Calculated properties

When the etch step (*N)2(*NH)SiCl + HF(g) + NH3(g) → (*N)2SiClF + *NH2 + NH3(g) (HF breaking the Si-N back bond (to *NH), with NH3 as the proton's relay) on β-Si3N4(0001) with 6.0 Cl and 6.0 NH per nm² (1.50 nm² cell) is calculated with r²SCAN+rVV10 (remark: this method missed its lab check on barriers; other bonds change too; the path runs on past a lower adduct; the saddle may be that of another motion), the barrier from an intermediate, ΔE_a is 2.73 eV, the relative TS energy (separated reactants = 0) is 1.08 eV, the activation energy E_a of the reverse reaction from an intermediate is 1.56 eV and the overall E_a (max. rise from any state to a later one, incl. desorption) is 2.95 eV.
When the etch step (*Ge)Ge(OH)3 + H2O(g) + NH3(g) → *GeH + Ge(OH)4(g) + NH3(g) (H2O breaking the last Ge-Ge back bond, with NH3 as the proton's relay; once the site has reacted with 2 H2O) on H/Ge(110) at a coverage of one H on every top-layer Ge atom (simulation cell of 1.36 nm²) is calculated with RPBE//r²SCAN+rVV10 (remark: r2SCAN+rVV10 missed its lab check on barriers), the activation energy E_a with respect to the adsorbed reactant state is 1.27 eV, the relative TS energy (separated reactants = 0) is 0.82 eV and the overall E_a (max. rise from any state to a later one, incl. desorption) is 1.27 eV.
We ran r²SCAN+rVV10 on the reaction F* + H* → HF(g) (recombinative desorption) at an adatom and the nearest rest atom (Ge-F and Sn-H) on otherwise clean Ge(111)-2×2 with adatoms (1.66 nm² cell) (remark: this method missed its lab check on barriers) and found that its energy barrier is 1.19 eV and its reverse barrier from the adsorbed products is 0.66 eV.
When the etch step CF4(g) → CF3 (on 3 Ti) + F (on 3 Ti) (CF4 breaking its C-F bond) on Ti-terminated TiN(111) surface, free of adsorbates (surface area of 0.93 nm² per cell) is calculated with RPBE//r²SCAN+rVV10 (remark: not checked against measurements; its electronic state is in doubt; r2SCAN+rVV10's magnetism here may be an artefact), the energy barrier from the adsorbed state is 0.92 eV, the energy barrier for the back reaction is 3.68 eV and the effective barrier, defined as the largest rise from any state to a later state is 1.00 eV.
We ran r²SCAN+rVV10 on the reaction O-H* + SiH3(NEt2) → O-SiH3* + HNEt2 (first ligand exchange) on low-cristobalite SiO2(101) carrying 4.9 single (Q³) SiOH groups per 100 Å² (in-plane supercell area of 1.63 nm²) (remark: this method missed its lab check on barriers) and found that its reaction barrier with respect to the adsorbed initial state is 0.27 eV, its relative energy of the TS (separated reactants = 0) is -0.56 eV, its reverse barrier from the adsorbed products is 0.82 eV and its overall E_a (max. rise from any state to a later state, incl. desorption) is 0.74 eV.
We ran rev-vdW-DF2//r²SCAN+rVV10 on the reaction H2 → H* + H* (dissociative adsorption) on bare GaN(10-10) (0.99 nm² cell) (remark: r2SCAN+rVV10 missed its lab check on barriers) and found that its energy barrier measured from the adsorbed state is 0.10 eV, its saddle-point energy relative to the separated reactants is -0.02 eV, its activation energy for the back reaction is 1.28 eV and its energetic span of the reaction path (largest rise from any state to a later one) is 0.10 eV.
When the etch step (*Si)(*SiH)2Si• + BCl3(g) → (*Si)(*SiH)2SiCl + BCl2(g) (the dangling bond taking Cl from BCl3) on H/Si(110) at a coverage of one H on every top-layer Si atom (simulation cell of 1.25 nm²) is calculated with r²SCAN+rVV10 (remark: this method missed its lab check on barriers; semilocal DFT tends to lower or remove radicals' barriers), the activation energy E_a with respect to the adsorbed reactant state is 0.93 eV, the relative TS energy (separated reactants = 0) is 0.64 eV, the reverse barrier from the adsorbed products is 0.10 eV and the overall E_a (max. rise from any state to a later one, incl. desorption) is 1.09 eV.
When the ligand transfer Cl* + H(Me2amd) → Me2amd* + HCl (Me2amd = N,N'-dimethylacetamidinate), which hands Me2amd to a top Co atom (originally bonded to 5 Cl) on CoCl2(10-14) facet (surface area of 1.49 nm² per cell) is calculated with HSE06-D3(BJ)//r²SCAN+rVV10 (remark: r2SCAN+rVV10 missed its lab check on barriers; a lower path may exist; the saddle may be that of another motion), the energy barrier from the adsorbed state is 1.82 eV, the transition-state energy vs. reactants at infinite separation is 0.40 eV and the reverse barrier from the adsorbed products is 0.00 eV.
When the reaction H2O(g) → OH* + H* (dissociative adsorption; OH goes to the Ga atom and H to the As atom) at two bonded surface atoms (bare Ga and bare As) on clean GaAs (111)A substrate with the (2×2) surface structure (A = 1.66 nm² per surface cell) is calculated with r²SCAN+rVV10 (remark: this method missed its lab check on barriers), the energy barrier measured from the adsorbed state is 1.25 eV, the saddle-point energy relative to the separated reactants is 0.72 eV and the activation energy for the back reaction is 0.97 eV.
We ran RPBE//r²SCAN+rVV10 on the etch step COF2(g) → COF (on 1 S) + F (on 1 Zn) (COF2 breaking its C-F bond) on bare zinc-blende ZnS(110) (1.22 nm² cell) (remark: not checked against measurements; a lower path may exist) and found that its energy barrier from the adsorbed state is 1.12 eV, its transition-state energy vs. reactants at infinite separation is 1.21 eV, its energy barrier for the back reaction is 0.59 eV and its effective barrier, defined as the largest rise from any state to a later state is 1.21 eV.
We ran ωB97M-V//r²SCAN+rVV10 on the reaction O-H* + Mn(iPr-amd)2 → O-Mn(iPr-amd)* + HiPr-amd (first ligand exchange; iPr-amd = N,N'-diisopropylacetamidinato) on hydroxylated α-Al2O3(0001) surface (15.3 bridging OH nm⁻²) (A = 1.37 nm² per surface cell) (remark: r2SCAN+rVV10 missed its lab check on barriers; crowded by its periodic images) and found that its energy barrier measured from the adsorbed state is 0.35 eV, its saddle-point energy relative to the separated reactants is -1.29 eV and its reverse barrier from the adsorbed products is 0.14 eV.
When the reaction O-H* + Zr(NEtMe)4 → O-Zr(NEtMe)3* + HNEtMe (first ligand exchange) on amorphous InGaZnO4 surface with 6.9 OH groups per square nanometer (in-plane supercell area of 1.16 nm²) is calculated with r²SCAN+rVV10 (remark: this method missed its lab check on barriers; no saddle was found; one patch of a glass that a learned potential made; the barrier from the intact adsorbed state is unknown; the path is probably at a poor site), the activation energy measured from the first image of the path is 0.00 eV and the overall E_a (max. rise from any state to a later state, incl. desorption) is 0.21 eV.
When the etch step (*C)2(*CH)CH + HF(g) → (*C)2CHF + *CH2 (HF breaking the C-C dimer bond) on mono-H-terminated diamond(100)-(2×1) with one H per dimer atom (simulation cell of 1.01 nm²) is calculated with rev-vdW-DF2//r²SCAN+rVV10 (remark: r2SCAN+rVV10 missed its lab check on barriers), the activation energy E_a with respect to the adsorbed reactant state is 2.56 eV, the relative TS energy (separated reactants = 0) is 2.43 eV and the energy barrier for the reverse reaction is 0.91 eV.
We ran rev-vdW-DF2//r²SCAN+rVV10 on the reaction O-AlMe2* + H2O → O-AlMe(OH)* + CH4 (co-reactant's ligand exchange; following O-H* + AlMe3 → O-AlMe2* + CH4; the grafted Al is bonded to one O and one OH of the surface) on amorphous HfO2 with a surface OH concentration of 6.7 per nm² (A = 1.19 nm² per surface cell) (remark: r2SCAN+rVV10 missed its lab check on barriers; a higher saddle may lie on the way; one patch of a glass that a learned potential made; the barrier may be largely the molecule's release from another site) and found that its energy barrier measured from the adsorbed state is 0.78 eV, its saddle-point energy relative to the separated reactants is 0.17 eV and its effective energy barrier including the desorption step (largest climb from any state to any later state) is 0.78 eV.
When the reaction Si-Si + NH3 → Si-NH2 + H-Si of one molecule with one Si-Si bond in amorphous SiOₓ with x = 1.75 (modelled as Si40O70) (at the bond with the lowest transition state found) is calculated with r²SCAN+rVV10 (remark: barely checked against measurements; the glass is a bond-switching model; probably about 0.2 eV too low, to judge by coupled cluster on molecules), the E_TS − E(lowest state of the molecule beside the bond) is 2.01 eV.
We ran RPBE//r²SCAN+rVV10 on the reaction O-Ti(OiPr)3* + H2O → O-Ti(OH)(OiPr)2* + iPrOH (co-reactant's ligand exchange; following O-H* + Ti(OiPr)4 → O-Ti(OiPr)3* + iPrOH; the grafted Ti is bonded to two O of the surface) on hydroxylated monoclinic ZrO2(-111), with 4.5 bridging OH per nm² (1.33 nm² cell) (remark: r2SCAN+rVV10 missed its lab check on barriers) and found that its reaction barrier with respect to the adsorbed initial state is 1.14 eV, its relative energy of the TS (separated reactants = 0) is 0.94 eV, its reverse barrier from the adsorbed products is 0.08 eV and its overall E_a (max. rise from any state to a later state, incl. desorption) is 1.14 eV.
When the reaction H2O → OH* + H* (dissociative adsorption) on bare rutile TiO2(110) (1.15 nm² cell) is calculated with rev-vdW-DF2//r²SCAN+rVV10 (remark: r2SCAN+rVV10 missed its lab check on barriers; sensitive to the slab's thickness), the energy barrier measured from the adsorbed state is 0.20 eV, the saddle-point energy relative to the separated reactants is -0.77 eV and the activation energy for the back reaction is 0.28 eV.
We ran rev-vdW-DF2//r²SCAN+rVV10 on the etch step (*Ge)SiF3 + HF(g) + H2O(g) → *GeH + H2O(g) + SiF4(g) (HF breaking the last Si-Ge back bond, with H2O as the proton's relay; once the site has reacted with 2 HF) on Si0.5Ge0.5(100)-(2×1), with one H on each dimer atom (site with one Si atom initially bonded to three F (1.58, 1.59, 1.59 Å) and one Ge (2.37 Å), 1.22 nm² surface cell) (remark: r2SCAN+rVV10 missed its lab check on barriers; a lower path may exist; one random arrangement of the alloy) and found that its energy barrier from the adsorbed state is 1.07 eV, its transition-state energy vs. reactants at infinite separation is 0.30 eV and its reverse barrier from the adsorbed products is 1.95 eV.
When the etch step *Ga + *OH + HBr(g) → *Ga-Br + H2O(g) (HBr turning OH into H2O) on β-Ga2O3(010) hydroxylated to 5.8 terminal OH and 5.8 bridging OH per nm² (simulation cell of 1.37 nm²) is calculated with RPBE//r²SCAN+rVV10 (remark: not checked against measurements; a barrierless path may exist; a higher saddle may lie on the way; the saddle covers only a later part of the step), the reaction barrier relative to the initial structure of the pathway is 0.28 eV and the relative TS energy (separated reactants = 0) is -0.31 eV.
When the reaction Si-N + HCl → Si-Cl + H-N of one molecule with one Si-N bond in hydrogenated a-SiCN containing 21 atom % H (Si46N32C26H28 supercell) (at the bond site of the lowest-energy saddle point identified) is calculated with r²SCAN on r²SCAN+rVV10 geometries (remark: barely checked against measurements; the glass is a bond-switching model; this glass's gap and easiest reactions may be those of defects; probably about 0.2 eV too low, to judge by coupled cluster on molecules; the molecule may have easier ways to react; the attacked bond doesn't fully break), the E_TS − E(lowest state of the molecule beside the bond) is 0.19 eV.
We ran RPBE//r²SCAN+rVV10 on the reaction AsH3(g) + Cl* → AsH2* + HCl(g) (exchange with a surface group; the molecule's H atom bonds to the surface group's Cl atom, and the rest of the molecule stays on the surface) at a surface In atom on otherwise clean InP(111)A (2×2) (with an H-terminated P neighbour, 1.80 nm² supercell) (remark: not checked against measurements; the barrier may be largely the molecule's release from another site; the saddle may be that of another motion) and found that its energy barrier measured from the adsorbed state is 1.01 eV, its saddle-point energy relative to the separated reactants is 0.94 eV, its reverse barrier from the adsorbed products is 0.07 eV and its effective energy barrier including the desorption step (largest climb from any state to any later state) is 1.01 eV.
When the reaction F* + BF2* → BF3 (ligand's removal by a reducing agent's fragment; following BF3 → BF2* + F*; the grafted B is bonded to one Al of the surface) on clean (111) surface of Al (A = 1.10 nm² per surface cell) is calculated with RPBE//r²SCAN+rVV10 (remark: not checked against measurements), the energy barrier is 0.10 eV and the reverse barrier from the adsorbed products is 0.03 eV.